{"compound": "C₃Si₂Sn₅", "space_group": "Cm, no. 8", "method": "GGA-PBEsol", "crystal density [g/cm³]": 5.892, "mean nearest-neighbour distance [Å]": 2.148, "unit-cell parameter a [Å]": 23.20, "cell parameter along the b axis [Å]": 2.807, "length of lattice vector c [Å]": 6.053, "lattice angle β of the conventional cell [degrees]": 101.3}
{"compound": "TiW", "space_group": "Cmmm, no. 65", "method": "GGA-PBE", "crystal density [g/cm³]": 11.90, "mean nearest-neighbour distance [Å]": 2.749, "unit-cell parameter a [Å]": 3.172, "cell parameter along the b axis [Å]": 4.539, "length of lattice vector c [Å]": 4.491, "minimum nearest-neighbour distance for W [Å]": 2.749}